| Formula | System | Theory | Remark | Result |
|---|---|---|---|---|
| amorphous InGaZnO4 of low density (4.75 g/cm³) | Zn atom (bonded to 3 O; to 4 O without the defect; 2.59 Å from the defect) at an O vacancy holding two H (charge +2; as one H on metal and a hydroxyl; the missing O was bonded to 1 In, 1 Ga and 1 Zn; nearest metals Ga at 1.8 Å, In at 2.1 Å, Zn at 2.6 Å, Ga at 3.1 Å and Zn at 3.8 Å) | HSE06 on r²SCAN geometries | such values missed their lab check; a learned potential made the glass | C_Q(⁶⁷Zn) 55.3 MHz |
| CF3 adsorbed on the α-cristobalite SiO2 (101) surface (4.9 single silanols nm⁻²) | adsorbed as the whole molecule, 0.61 per square nanometre | rev-vdW-DF2//r²SCAN+rVV10 | the same calculation in r2SCAN+rVV10 missed its lab check; at best metastable, as a reacted form is lower in r2SCAN+rVV10 | E_ads (negative for stable adsorption) -0.19 eV |